Computed values

Task: estimate the r2SCAN-D4/SMD//B3LYP-D4 result for water-induced Si–C bond rupture in a low-κ organosilicate modeled as a Si(CH3)2(OH)-CH3 cluster in aqueous solution (3 further explicit waters, in pure water, dissociative path) (remark: this method missed its lab check; the change with temperature is unreliable).
Answer: log10(k_Eyring/s⁻¹) per bond at 80 °C in pure water -14.9 and log10(k_Eyring/s⁻¹) per bond at 160 °C in pure water -11.4

Q: What does PBEsol + Landauer transport give for the rhodium-rich antiphase boundary in CsCl-type RhAl lying on (1 1 1) with a phase shift of 1/2[1 -1 1] (remark: the same calculation in r2SCAN missed its lab check on pure metals' clean boundaries)?
A: The RA product is 1.45 fΩ m², the mean probability of electron backscattering at the interface is 38.5 % and the conductance per area from the Landauer formula is 0.2651 ×10¹⁵ S/m².

Task: estimate the optB88-vdW//rev-vdW-DF2 result for MoOCl4* → MoCl4* + O* on Mo(110) precovered with 10.7 NH/nm² (1.12 nm² surface supercell) (remark: the same calculation in rev-vdW-DF2 missed its lab check on clean surfaces' barriers; the layer rearranges into a higher form than its reference, and a lower one may exist).
Answer: barrier height from the adsorbed reactant to the transition state 0.72 eV, E_TS relative to the gas-phase reactant -2.73 eV and E_TS(covered) − E_TS(clean), both relative to the gas phase 3.14 eV

Q: What does ωB97M-V/SMD//B3LYP-D4 give for the first transition state in the aqueous cleavage of the Si-Si bond of SiH2(OH)-SiH3 (a cluster model of silicon) by water (3 further explicit waters, in pure water, direct path with no adduct; at this point: Si-O forms, Si-Si breaks and H transfer)?
A: The Si(central)–Si(leaving) Wiberg index is 0.27, the charge of the central Si in Knizia's intrinsic atomic orbital scheme is 1.28 e, the charge of the departing Si atom in the intrinsic atomic orbital basis is -0.24 e and the Wiberg bond index of the forming Si–O bond is 0.65.

Q: What does r2SCAN on HSE06 geometries give for V_In in indium(III) phosphide (charge 0, spin 1/2, about Cs symmetry, nucleus: In with 4 P at 2.55 to 2.56 Å, 4.33 Å from the atom with the most spin) (remark: a lower, rearranged state exists; the state is in doubt)?
A: The net spin within the atom's Voronoi cell is 0.016 electrons.

Task: estimate the r²SCAN result for P63mc 4H-SiC with 1.56% substitution of C by P (7.6×10²⁰ cm⁻³) (ordered neutral h-site dopants, 4 Si neighbors, undoped-host lattice (r2SCAN), site sym. 3m, w/o SOC) (remark: not checked against measurements; another form is close in energy, and other methods may prefer it).
Answer: E_F − E_CBM of the pure host at equal electron concentration with a homogeneous compensating background charge 0.290 eV

Q: What does HSE06 ΔSCF on r2SCAN geometries give for an In atom (neighbours O at 2.09, 2.10, 2.11, 2.28 and 2.36 Å; nearest metal Ga at 2.81 Å; 2.66 Å from the defect) at interstitial H (charge +1; as a hydroxyl; nearest metals In at 2.7 Å, In at 2.7 Å, Ga at 2.8 Å, In at 2.8 Å and In at 2.9 Å) in non-crystalline In-Ga oxide of metal composition In:Ga = 1:1 (remark: not checked against measurements; a learned potential made the glass; includes a lasting rearrangement of the glass; without the cell's charged background, about 0.2 eV higher per unit of positive charge)?
A: The ΔE_B(In 3d) with respect to the pristine-film In average is 0.40 eV.

Task: estimate the r2SCAN-D4//ωB97X-D3(BJ) result for dissociative ionization of gaseous BCl2(AsH3) into BCl(AsH3) + Cl⁺ + 2 e⁻ by electron impact (remark: not checked against measurements; a ligand is only loosely held, with no true bond).
Answer: reaction threshold energy from thermochemistry at 0 K 17.31 eV

Task: estimate the HSE06 result for Ir_Sn in tetragonal rutile stannic oxide.
Answer: luminescence band width at room temperature for capture of a hole by the defect with charge 0 0.56 eV

Q: What does r²SCAN give for an O atom (bonded to 2 In and 1 Ga; 2.68 Å from the defect) at interstitial H (charge -1; as a hydroxyl; nearest metals Ga at 2.5 Å, In at 2.7 Å, Zn at 3.0 Å, In at 3.4 Å and In at 3.5 Å) in InGaZnO4 quenched into the amorphous state at 270 K ps⁻¹ (remark: not checked against measurements; a learned potential made the glass; it may ionize in a larger cell; metals trap two of the electrons, and in HSE06 such forms are almost never as stable as charge +1; without the cell's charged background, about 0.2 eV higher per unit of positive charge; with the core hole its sign may differ)?
A: The initial-state O 1s binding energy relative to the average for oxygen in the defect-free film is -0.22 eV and the O 1s binding energy shift in the initial-state approximation, relative to the same atom without the defect is -0.02 eV.

Q: What does LDA on r2SCAN+rVV10 geometries give for a free-standing (101) slab of tetragonal (P42/nmc) HfO2 with 6 cation layers (indexed on a 3.6 × 3.6 × 5.2 Å cell, 1×2 cell, bare, doped with 2 Al for Hf and 1 O vacancy per 89 Å² cell, dopants in the outermost cation layer) (remark: not checked against measurements)?
A: The ΔE_sol vs. corundum and monoclinic HfO2 is 0.689 eV per Al and the doping-induced change in the vacuum level difference (dopant-side surface minus opposite surface) is -0.13 eV.

Q: What does ωB97M-V//PBE0-D3(BJ) give for the gas-phase reaction Fe(mmp)2 → Fe(mmp) + mmp (mmp: 1-methoxy-2-methyl-2-propoxo) (remark: not checked against measurements)?
A: The bond dissociation enthalpy at 298 K is 460.1 kJ mol⁻¹, the reaction Gibbs free energy at 298 K and 1 bar is 398 kJ mol⁻¹, the reaction Gibbs free energy at 500 K and 1 bar is 353 kJ mol⁻¹ and the reaction Gibbs free energy at 700 K and 1 bar is 309 kJ mol⁻¹.